Computed values

Compound, Symmetry, Case, Theory, Formation energy [eV atom⁻¹], experiment
BaCu2Ge2, I4/mmm, -, DFT (r2SCAN), -0.3, -
AlAuTe2, No. 122, spin polarization neglected, r²SCAN+rVV10, -0.3, -
AgK2As, No. 63, -, r²SCAN+rVV10, -0.5, -
NaRbSe2, No. 194, -, r²SCAN+rVV10, -1.0, -
Ti4InN3, No. 194, -, DFT (r2SCAN), -1.6, -
HgPb2, I4/mmm, -, DFT (r2SCAN), 0.0, HgPb2 (phase not stated): formation enthalpy 0.05 kcal/mol
AgCa2SbTe4, No. 65, -, rev-vdW-DF2, -0.9, -
yttrium indium oxide, No. 148, -, DFT (r2SCAN), -2.8, -